1. Bi2O2Te in I4/mmm, #139, (112)-oriented surface: DFT (r2SCAN) surface energy 0.38 J/m2
2. thulium scandium oxide (TmScO3) in R-3, #148, (01-12)-oriented surface: DFT (r2SCAN) (remark: 4f levels left out) ionization potential 5.19 eV
3. Hf3N4H in P4mm, #99: r²SCAN, for the best-conducting or the mean polarisation energy of the lowest plasmon for the best-conducting or the mean polarisation 1.82 eV
4. zinc beryllium sulfide (ZnBeS2) in R3m, #160: r²SCAN+rVV10 shear modulus 47 GPa, Young's modulus 119 GPa
5. rubidium sodium magnesium antimonide (RbNaMgSb) in P4/nmm, #129: r²SCAN, for the best-conducting or the mean polarisation energy of the lowest plasmon for the best-conducting or the mean polarisation 1.16 eV
6. Mo2W2TlNa2O12 in Cm, #8: DFT (r2SCAN) (remark: the magnetic order is undecided) largest atomic moment 0.68 μB, magnetisation 0.13 T, lead of parallel spins over the best other order 2 meV per magnetic atom
7. V3BN in Pnma: r²SCAN with the coupling to phonons Sommerfeld coefficient γ in r2SCAN, with any correction for spin-orbit coupling 8.76 mJ/(mol K²)
8. Ge5S18 in P2, #3, (100)-oriented surface: r²SCAN+rVV10 surface energy 0.39 J/m2